crystal  space group  functional  remark  result
monoclinic NiO₄Rb₃  C2/m  r2SCAN+U  the magnetic order is undecided  largest local moment 0.83 μB; μ_0M_s 0.07 T; energy gain of the FM state over the most stable alternative spin configuration 0.0 meV per magnetic atom
tetragonal cobalt manganese sulfide Co₄Mn₁₉S₁₄  P4̄m2  r2SCAN  -  largest local moment 4.15 μB; μ_0M_s 0.38 T; magnitude of the spin polarization at the Fermi level 54 %; energy gain of the FM state over the most stable alternative spin configuration -119 meV per magnetic atom
orthorhombic neodymium tantalum oxide NdTa₂O₆  Pmma  r2SCAN  4f moments left out; the magnetic order is undecided  largest local moment 0.09 μB; μ_0M_s 0.05 T; magnitude of the spin polarization at the Fermi level 44 %; energy gain of the FM state over the most stable alternative spin configuration 2 meV per magnetic atom
tetragonal FeNiPd₂ intermetallic  P4/mmm  r2SCAN  -  largest local moment 3.48 μB; μ_0M_s 1.07 T; magnitude of the spin polarization at the Fermi level 64 %; energy gain of the FM state over the most stable alternative spin configuration 62 meV per magnetic atom
Pb2MnO4  P42/mbc  r2SCAN+U  -  largest local moment 2.66 μB; μ_0M_s 0.00 T; energy gain of the FM state over the most stable alternative spin configuration -1.6 meV per magnetic atom
tetragonal FGe₄H₅Rh₄Sr₄Th  I4̄m2  r2SCAN  -  largest local moment 0.10 μB; μ_0M_s 0.02 T; magnitude of the spin polarization at the Fermi level 6 %
hexagonal AsCo₃Ge₂  P6̄2m  r2SCAN  the magnetic order is undecided  largest local moment 0.23 μB; μ_0M_s 0.00 T; magnitude of the spin polarization at the Fermi level 0.00 %; energy gain of the FM state over the most stable alternative spin configuration -3 meV per magnetic atom
rhombohedral Ba₄CsFe₂Nb₆O₂₄Rb₃  R3m  r2SCAN+U  -  largest local moment 4.05 μB; μ_0M_s 0.00 T; energy gain of the FM state over the most stable alternative spin configuration -18 meV per magnetic atom
monoclinic Fe₃H₆NaO₁₄S₂  C2  r2SCAN+U  -  largest local moment 4.04 μB; μ_0M_s 0.00 T; energy gain of the FM state over the most stable alternative spin configuration -76 meV per magnetic atom
orthorhombic CoNi₂ intermetallic  Immm  OFR2  -  largest local moment 1.82 μB; μ_0M_s 1.12 T; magnitude of the spin polarization at the Fermi level 62 %; energy gain of the FM state over the most stable alternative spin configuration 74 meV per magnetic atom
trigonal iron gallium telluride Fe₃Ga₂Te₃  P3̄m1  r2SCAN  the magnetic order is undecided  largest local moment 2.84 μB; μ_0M_s 0.46 T; magnitude of the spin polarization at the Fermi level 11 %; energy gain of the FM state over the most stable alternative spin configuration 0.0 meV per magnetic atom
orthorhombic FeCoNi₂ intermetallic  Cmcm  r2SCAN  -  largest local moment 2.99 μB; μ_0M_s 1.57 T; energy gain of the FM state over the most stable alternative spin configuration 89 meV per magnetic atom